Relaxed structures from a DFT study of a free-standing 0.58 nm diameter [001] nanowire of HfSi2 (Cmcm); 6 atoms per repeat

They can include metastable forms, forms that only their symmetry keeps from distorting, and reference structures, such as a clean host or a free molecule. Many lattices were held, and may come from another functional.

A wire (2 Hf and 4 Si atoms), relaxed in PBEsol:
6
Lattice="3.6376 0 0 0 15 0 0 -7.5 12.9904" pbc="T F F"
Hf 0.909 3.75 5.212
Si 2.728 1.848 5.718
Si 2.728 5.652 5.718
Si 0.909 1.848 7.272
Si 0.909 5.651 7.272
Hf 2.728 3.75 7.779

A wire (2 Hf and 4 Si atoms, spin-polarized), relaxed in r2SCAN:
6
Lattice="3.6376 0 0 0 15 0 0 -7.5 12.9904" pbc="T F F"
Hf 0.909 3.75 5.241
Si 2.728 1.802 5.731
Si 2.728 5.699 5.731
Si 0.909 1.801 7.259
Si 0.909 5.698 7.259
Hf 2.728 3.75 7.749
